Computed values

MgScTi6N8 (space group Fm-3m) by DFT (r2SCAN) => magnetic moment 0.00 μB/atom
Ra2SiO4 (space group Pnma, No. 62) by r2SCAN, from the elastic constants => longitudinal elastic wave velocity of the polycrystalline aggregate 4.08 km/s, polycrystalline shear wave velocity v_s 2.21 km/s, elastic Debye temperature 284 K
Co3Sn3Ge3IrTe6 (space group R-3), temperature: 300, bands: hse06, carriers: electrons, doping: 19 by r2SCAN's bands fitted to HSE06's (with spin-orbit coupling) => energy gap E_g of the band structure used, at the HSE06+SOC level 1.08 eV
Ti2W7Sn (space group P4/mmm, No. 123) by DFT (r2SCAN) => shear modulus of elasticity 110 GPa, elastic modulus 286 GPa
Si2ON2 (space group Pbcn, No. 60), temperature: 300 by hybrid DFT (HSE06) => BTE-predicted c-direction phonon thermal conductivity κ_ph at 300 K in HSE06 79.27 W/(m·K)
MgAs2O6 (space group P-31m), (10-12) surface by DFT (r2SCAN) => ionisation energy 7.73 eV
BaYMnH6 (space group F-43m, No. 216) by HSEsol => formation energy per atom -0.43 eV atom⁻¹
HfSiO4 (space group I4_1/amd, No. 141) by hybrid DFT (HSE06) => magnetic moment 0.00 μB/atom
Y3GaTe6 (space group Cmc2_1, No. 36), temperature: 900, bands: hse06, carriers: holes, doping: 19 by phonons at Γ and the response to a field (r2SCAN) => static dielectric constant used in AMSET 14.8, ħω_po 22 meV
ordered Mg0.5Zn0.5AlSbTe (space group Pmn2_1, No. 31) by r2SCAN with the gap of HSE06, with independent particles => maximum refractive index over all polarization directions at a wavelength of 633 nm 3.15
In2Se3 (space group Cm, No. 8) by r2SCAN+rVV10 => ρ 5.96 g/cc, energy above the convex hull of competing phases -20 meV atom⁻¹, cohesive energy E_c 3.35 eV atom⁻¹ [experiment: In2Se3 (phase not stated): density = 5.67 g/cm³ (300 K), cohesive energy = 3.05 eV per atom (heats of formation)]
AgGaSi2AsP3 (space group P1, No. 1), temperature: 300, grain: 50 by Boltzmann equation in the hybrid HSE06 => average κ_L at 300 K (HSE06, BTE) 13.60 W/(m·K), lattice thermal conductivity along the least conductive direction at 300 K (BTE, HSE06) 11.91 W/(m·K), max-to-min anisotropy ratio of the phonon thermal conductivity at 300 K from HSE06 BTE calculations 1.22, mean ratio of phonon linewidth to phonon frequency at 300 K from the Boltzmann equation with HSE06 force constants 0.74 %, off-diagonal share of the lattice thermal conductivity at 300 K in an HSE06 BTE calculation 0.44 %, HSE06 mean lattice thermal conductivity κ_lat at 300 K including boundary scattering in 50 nm grains 3.5 W/(m·K)
Ba3Ge4As6 (space group C2/m, No. 12), temperature: 300, bands: hse06, doping: 19 by Boltzmann transport at a constant relaxation time (r2SCAN's bands fitted to HSE06's, with spin-orbit coupling) => CRTA Seebeck coefficient α at n_h = 10¹⁹ cm⁻³ and T = 300 K 238 μV K⁻¹, conductivity mass of holes (p = 10¹⁹ cm⁻³, T = 300 K) 0.42 m_e, N_v*K* (p-type, 10¹⁹ cm⁻³, 300 K) 1.8, peak thermoelectric power factor (PF) for holes at 300 K with a constant relaxation time of 10 fs 4.5 μW/(cm K²), maximum p-type power factor along the best axis at 300 K (τ = 10 fs) 8.8 μW/(cm K²), ratio of the maximum p-type power factor along the best axis to the worst-axis power factor at the same carrier concentration and 300 K 6.7
WRuB4 (space group P-6m2, No. 187) by Meep, on r2SCAN => wire-grid extinction ratio (ER) at λ = 248 nm 37.3 dB, transmittance of the wire-grid polariser at a wavelength of 248 nm 43 %
antifluorite Be2B by DFT-PBEsol => formation energy per atom 0.05 eV atom⁻¹ [experiment: formation enthalpy = -16.7 kcal/mol, or -0.241 eV/atom (298 K)]
In3S4 (space group Cm, No. 8) by DFT (r2SCAN) => formation energy per atom -0.71 eV atom⁻¹
B2AsP (space group Pna2_1, No. 33) by a thermal average over PBEsol's bands (fitted to HSE06's, with spin-orbit coupling) => conduction-band conductivity mass m*_σ based on HSE06 band energies 0.377 m_e
KMoAs (space group P63/m) by DFT (r2SCAN) => shear modulus of elasticity 13 GPa, elastic modulus 34 GPa
ordered CdGe0.5Si0.5P2 (space group I-4, No. 82) by HSE06+D3 => theoretical E_gap 2.00 eV
Li4MgZr15N20 (space group P4/m, No. 83) by DFT (r2SCAN) => spectral width of the transparent region above the lowest plasmon frequency 0.39 eV, energy width of the hyperbolic regime 0.00 eV, chroma in the L*a*b* color space 20, lightness in CIE L*a*b* colour space 41, a* (+ red, − green) -12, b* component in CIE L*a*b* color space -16
Ca3Hg3Sb4 (space group Cm, No. 8) by DFT (r2SCAN) => average volume per atom 29.9 Å^3/atom
Mg2HgTe3 (space group P3_1, No. 144), temperature: 900, bands: hse06, carriers: holes, doping: 19 by perturbation theory (r2SCAN) => clamped-ion permittivity ε_∞ used for AMSET transport calculations 6.6
CsRhTe2 (space group P6_3/mmc, No. 194) by r2SCAN+rVV10 => formation energy per atom -0.73 eV atom⁻¹
CaGeO3 (space group Pnma, No. 62), temperature: 300, grain: 20 by Boltzmann equation in PET-MAD, on a structure that the potential relaxed and DFT didn't => average lattice thermal conductivity at 300 K from the Boltzmann transport equation with a machine-learned potential 8.68 W/(m·K), largest eigenvalue of the κ_l tensor at 300 K (MLIP + BTE) 9.37 W/(m·K), smallest principal value of the MLIP-based BTE lattice thermal conductivity tensor at 300 K 7.99 W/(m·K), ratio of maximum to minimum directional lattice thermal conductivity at 300 K from the Boltzmann transport equation with a machine learning interatomic potential 1.17, direction-averaged LTC in the isotopically pure limit at 300 K (MLP-based phonon BTE) 8.78 W/(m·K), MLIP-BTE average phonon linewidth normalized by frequency at 300 K 2.04 %
Ti2Nb3Co4CuSi5 (space group I-4m2, No. 119) by DFT (r2SCAN) => magnetic moment 0.00 μB/atom
ScAlO3 (space group Pna21) by DFT (r2SCAN) => shear modulus of elasticity 85 GPa, elastic modulus 219 GPa [experiment: ScAlO3 (perovskite, Pnma): shear modulus = 140 GPa (isotropic aggregate)]
CsTl3Sn4S6 (space group P-1), (010) surface by r2SCAN+rVV10 => surface energy 0.29 J m-2
GeO2 (space group Pbca, No. 61) by an optimally tuned hybrid (PBE-based, with a spin-orbit correction) => min. direct gap minus E_g (optimally tuned hybrid DFT) 0.01 eV
Zn2W3O8 (space group P6_3mc, No. 186), temperature: 300 by Boltzmann equation in r2SCAN+U => average κ_lat (r2SCAN+U, 300 K) 11.6 W/(m·K), r2SCAN+U BTE phonon thermal conductivity κ_ph in the direction of poorest heat conduction at 300 K 6.80 W/(m·K), κ_lat anisotropy ratio (max/min) at 300 K from BTE calculations using r2SCAN with a Hubbard U correction 2.05, mean relative phonon linewidth at 300 K (BTE, r2SCAN+U) 1.09 %, relative contribution of phonon coherences to the lattice thermal conductivity at 300 K (BTE, r2SCAN+U) 2.00 %
rock-salt PbTe (space group Fm-3m) by hybrid DFT (HSE06) => formation energy per atom -0.47 eV atom⁻¹ [experiment: formation enthalpy = -70.71 kJ/mol]
YSbO4 (space group C2/c, No. 15), (010) surface by DFT (r2SCAN) => ionisation energy 7.63 eV
Cu5NiGa2S8 (space group I-4m2, No. 119) by DFT (r2SCAN) => average volume per atom 17.9 Å^3/atom